Calculations on P2S3 (Pnn2) with r²SCAN+rVV10 yield a rigidity modulus of 11 GPa and a Young's modulus of 29 GPa.

With Boltzmann equation in r²SCAN+rVV10, with Al's mass set to 69.7, we obtain for ZnAl2SnP4 (I-4) (temperature: 300, mass of: Al, mass: 69.7) a Tr(κph)/3 at T = 300 K from the phonon Boltzmann equation at the r2SCAN level, with one atomic species assigned a different mass of 44.09 W m-1 K-1, a r2SCAN Boltzmann-transport lattice thermal conductivity κl along the best-conducting direction at 300 K after mass substitution on one element of 44.83 W m-1 K-1, a r2SCAN BTE phonon thermal conductivity κph in the direction of poorest heat conduction at 300 K, with one element assigned a different mass of 42.61 W m-1 K-1, a lattice thermal conductivity anisotropy κ_max/κ_min at 300 K with one element's mass changed (BTE, r2SCAN) of 1.05, a r2SCAN BTE isotope-pure κph at T = 300 K, averaged over directions, with one element assigned a different mass of 48.99 W m-1 K-1 and a mean phonon Γ/ω at 300 K (r2SCAN BTE, atomic mass of one species altered) of 0.51 %.

With r2SCAN meta-GGA, we obtain for ordered Ta1.5Nb1.5Sn (R32) a net magnetization of 0.0 μB/atom.

Calculations on CdGe4Si3O12 (P63) with HSE06 hybrid DFT yield a calculated bandgap energy of 4.7 eV.